First-principles data

At the MN15 level, Ba4SrO5 in #87 shows a theoretical band gap of 4.9 eV. At the HSE level, CaScCu2Pb2 in #164 shows a bulk modulus of 56 GPa.